When Pd$_{4}$AuB (space group C2/m) is calculated with r²SCAN, the magnetic moment per atom is 0.00 μB per atom.
When Cu$_{5}$Ge (space group P$\bar{6}$2m) is calculated with r²SCAN, the magnetic moment per atom is 0.00 μB per atom.